DFT results

When the (10-12) face of ScW2C3 (space group No. 194) is calculated with r²SCAN, the surface energy is 2.9 J/m². We ran r²SCAN+rVV10 on Ag2Mg5Cd3I18 (space group No. 5) and found that its magnetic moment per atom is 0.0 Bohr magnetons per atom. When BePd2S3 (space group No. 119) is calculated with HSE, the theoretical direct gap E_g^dir is 1.98 eV. We ran r²SCAN on the (310) face of Sr4Ta3VO12 (space group No. 229) and found that its surface energy is 1.3 J/m². We ran r²SCAN+rVV10 on the (100) face of K2TlP7 (space group No. 9) and found that its surface energy is 0.3 J/m². When CsXeF5 (space group No. 62) is calculated with DD-r²SCANH with spin-orbit coupling, the minimum direct energy gap less the fundamental gap with the dielectric-dependent hybrid DD-r²SCANH is 0.10 eV. When NdAsSe (space group Imm2) (gap: HSE06, wavelength: 589, thickness: 500) is calculated with r²SCAN+rVV10 with independent particles and HSE06's gap, the spread of the absorption onset energy E_onset between polarisations is 0.46 eV, the α(589 nm) is 30.40 per μm, the maximum theoretical power conversion efficiency (PCE) of a solar absorber layer 500 nm thick is 10.3 % and the high-frequency dielectric constant ε_∞ in the independent-particle approximation is 23.77. We ran r²SCAN on V4C3 (space group No. 65) and found that its ΔH_f is -0.6 eV atom⁻¹.